initially bare bixbyite In₂O₃(111) surface at hydrogen coverage of 20.3 atoms nm⁻², removal of one surface atom as H2O(g), 1.78 nm² cell
functional: r²SCAN+rVV10
remark: not checked against measurements; a rebuilt layer, which a real surface needn't reach; an upper bound; electrons probably enter the slab's conduction band, so it's sensitive to the cell and method
removal energy (at the easiest site found, with any ligands taken from the surface): 0.77 eV

initially bare (110) surface of rutile TiO₂ after exchanging 2.6 oxygen atoms per square nanometer for 2 fluorine atoms apiece, removal of one surface atom as TiF4(g), 1.15 nm² cell
functional: rev-vdW-DF2//r²SCAN+rVV10
remark: not checked against measurements; an upper bound; sensitive to the slab's thickness
removal energy (at the easiest site found, with any ligands taken from the surface): 4.14 eV

Br/Ru(0001) with 4.0 Br atoms nm⁻² adsorbed on the originally clean surface, removal of one surface atom as Ru(g), 0.76 nm² cell
functional: rev-vdW-DF2//r²SCAN+rVV10
remark: not checked against measurements; an upper bound
removal energy (at the easiest site found, with any ligands taken from the surface): 8.59 eV

H-passivated Si(111) (one H per top Si atom) in which 5.2 H/nm² have been swapped for Cl, removal of one surface atom as SiCl4(g), 1.15 nm² cell
functional: RPBE//r²SCAN+rVV10
remark: not checked against measurements; an upper bound
removal energy (at the easiest site found, with any ligands taken from the surface): 5.10 eV

hydroxylated α-Al₂O₃(0001) with 15.3 bridging OH/nm², after adsorption of 5.8 HF/nm², removal of one surface atom as H2O(g), 1.37 nm² cell
functional: RPBE//r²SCAN+rVV10
remark: not checked against measurements; a rebuilt layer, which a real surface needn't reach; an upper bound
removal energy (at the easiest site found, with any ligands taken from the surface): 0.39 eV

TiN(111), with a full layer of O in the places of the next N, after adsorbing 12.9 F per nm², removal of one surface atom as TiF2(g), 0.93 nm² cell
functional: r²SCAN+rVV10
remark: not checked against measurements; a rebuilt layer, which a real surface needn't reach; an upper bound
removal energy (at the easiest site found, with any ligands taken from the surface): 5.91 eV

initially bare GaAs(110), after adsorbing 4.4 HF per nm², removal of one surface atom as GaF3(g), 1.35 nm² cell
functional: rev-vdW-DF2//r²SCAN+rVV10
remark: not checked against measurements; an upper bound
removal energy (at the easiest site found, with any ligands taken from the surface): 3.06 eV

Ir(111), with a quarter layer of O in fcc hollows (2×2), after adsorbing 7.9 Cl per nm², removal of one surface atom as IrCl(g), 1.02 nm² cell
functional: r²SCAN+rVV10
remark: not checked against measurements; an upper bound; its electronic state is in doubt
removal energy (at the easiest site found, with any ligands taken from the surface): 5.84 eV

reconstructed fluorinated β-Ga₂O₃(010) with terminal and bridging F after adsorption of 2.9 HF/nm², removal of one surface atom as GaF3(g), 1.37 nm² cell
functional: rev-vdW-DF2//r²SCAN+rVV10
remark: not checked against measurements; a rebuilt layer, which a real surface needn't reach; an upper bound
removal energy (at the easiest site found, with any ligands taken from the surface): 3.13 eV

initially bare Si0.5Ge0.5(100), with buckled dimers (p(2×2)), after adsorbing 8.2 Br per nm², removal of one surface atom as GeBr4(g), 1.23 nm² cell
functional: HSE06//r²SCAN+rVV10
remark: not checked against measurements; a rebuilt layer, which a real surface needn't reach; an upper bound; one random arrangement of the alloy
removal energy (at the easiest site found, with any ligands taken from the surface): 2.32 eV

hydroxylated α-quartz SiO₂(0001) (9.7 geminal silanols per nm²) with 3.5 OH per nm² exchanged for F, removal of one surface atom as SiF4(g), 1.44 nm² cell
functional: HSE06//r²SCAN+rVV10
remark: not checked against measurements; an upper bound
removal energy (at the easiest site found, with any ligands taken from the surface): 7.84 eV

F/Cu(110) with 8.4 F atoms nm⁻² adsorbed on the originally clean surface, removal of one surface atom as CuF2(g), 0.72 nm² cell
functional: RPBE//r²SCAN+rVV10
remark: not checked against measurements; an upper bound
removal energy (at the easiest site found, with any ligands taken from the surface): 2.03 eV

initially unpassivated AlN(101̄0) with fluorine adsorbed to an areal density of 19.4 atoms/nm², removal of one surface atom as AlF3(g), 0.93 nm² cell
functional: rev-vdW-DF2//r²SCAN+rVV10
remark: not checked against measurements; a rebuilt layer, which a real surface needn't reach; an upper bound
removal energy (at the easiest site found, with any ligands taken from the surface): 2.71 eV

H/Pd(111) with 1.3 H atoms nm⁻² adsorbed on the originally clean surface, removal of one surface atom as Pd(g), 0.79 nm² cell
functional: r²SCAN+rVV10
remark: not checked against measurements; an upper bound; its electronic state is in doubt; r2SCAN+rVV10's magnetism here may be an artefact
removal energy (at the easiest site found, with any ligands taken from the surface): 5.56 eV

HF-dosed m-ZrO₂(1̄11), initially clean, at an uptake of 6.8 HF nm⁻², removal of one surface atom as ZrF4(g), 1.33 nm² cell
functional: HSE06//r²SCAN+rVV10
remark: not checked against measurements; a rebuilt layer, which a real surface needn't reach; an upper bound
removal energy (at the easiest site found, with any ligands taken from the surface): 5.58 eV

hydroxylated monoclinic HfO₂ (1̄11) slab, 2.3 terminal OH and 2.3 bridging OH per nm², 4.6 OH per nm² replaced by Cl, removal of one surface atom as HfCl4(g), 1.31 nm² cell
functional: HSE06//r²SCAN+rVV10
remark: not checked against measurements; an upper bound
removal energy (at the easiest site found, with any ligands taken from the surface): 6.27 eV

fluorinated MgO(111), with 13.1 bridging F per nm², after replacing 2.2 O per nm² by 2 F each, removal of one surface atom as MgF2(g), 0.92 nm² cell
functional: RPBE//r²SCAN+rVV10
remark: not checked against measurements; a rebuilt layer, which a real surface needn't reach; an upper bound
removal energy (at the easiest site found, with any ligands taken from the surface): 3.03 eV

H/W(110) with 14.2 H atoms nm⁻² adsorbed on the originally clean surface, removal of one surface atom as W(g), 0.85 nm² cell
functional: rev-vdW-DF2//r²SCAN+rVV10
remark: not checked against measurements; an upper bound
removal energy (at the easiest site found, with any ligands taken from the surface): 10.02 eV

Cl/Pt(110) with 1.1 Cl atoms nm⁻² adsorbed on the originally clean surface, removal of one surface atom as Pt(g), 0.87 nm² cell
functional: r²SCAN+rVV10
remark: not checked against measurements; an upper bound; its electronic state is in doubt; r2SCAN+rVV10's magnetism here may be an artefact
removal energy (at the easiest site found, with any ligands taken from the surface): 6.06 eV

InP(110) slab with 0.7 HBr per nm² adsorbed on its originally bare surface, removal of one surface atom as InBr(g), 1.47 nm² cell
functional: HSE06//r²SCAN+rVV10
remark: not checked against measurements; an upper bound
removal energy (at the easiest site found, with any ligands taken from the surface): 2.54 eV

initially clean amorphous InGaZnO₄ with 7.7 O atoms per nm² each replaced by 2 Cl, removal of one surface atom as ZnCl2(g), 1.16 nm² cell
functional: HSE06//r²SCAN+rVV10
remark: not checked against measurements; a rebuilt layer, which a real surface needn't reach; an upper bound; one patch of a glass that a learned potential made
removal energy (at the easiest site found, with any ligands taken from the surface): 1.03 eV

initially unpassivated NiAl(110) with oxygen adsorbed to an areal density of 8.7 atoms/nm², removal of one surface atom as NiO(g), 0.92 nm² cell
functional: rev-vdW-DF2//r²SCAN+rVV10
remark: not checked against measurements; a rebuilt layer, which a real surface needn't reach; an upper bound; r2SCAN+rVV10's magnetism here may be an artefact
removal energy (at the easiest site found, with any ligands taken from the surface): 7.21 eV

initially bare cubic TaN(100), after replacing 2.6 N per nm² by O, removal of one surface atom as TaO2(g), 0.77 nm² cell
functional: rev-vdW-DF2//r²SCAN+rVV10
remark: not checked against measurements; a rebuilt layer, which a real surface needn't reach; an upper bound; r2SCAN+rVV10's magnetism here may be an artefact; the starting surface has a lower form
removal energy (at the easiest site found, with any ligands taken from the surface): 6.42 eV

F/Al(110) with 13.3 F atoms nm⁻² adsorbed on the originally clean surface, removal of one surface atom as AlF(g), 0.90 nm² cell
functional: RPBE//r²SCAN+rVV10
remark: not checked against measurements; a rebuilt layer, which a real surface needn't reach; an upper bound
removal energy (at the easiest site found, with any ligands taken from the surface): 1.68 eV